Simulation summary

monoclinic Al<sub>2</sub>GaN<sub>4</sub>Sc [Cm, monoclinic], -2% uniaxial strain along [001] / DFT-PBEsol / a: 11.76 Å / lattice parameter b: 3.238 Å / lattice parameter c: 5.471 Å / crystallographic density D<sub>x</sub>: 4.049 g/cc / average nearest-neighbor distance: 1.918 Å / shortest bond length from Al to its first coordination sphere: 1.877 Å
orthorhombic AgSSeTl [I2<sub>1</sub>2<sub>1</sub>2<sub>1</sub>, orthorhombic] / DFT-r2SCAN / a: 5.958 Å / lattice parameter b: 6.121 Å / lattice parameter c: 12.01 Å / crystallographic density D<sub>x</sub>: 6.421 g/cc / average nearest-neighbor distance: 2.576 Å / mean interatomic distance between silver and its 4 nearest neighbouring atoms: 2.596 Å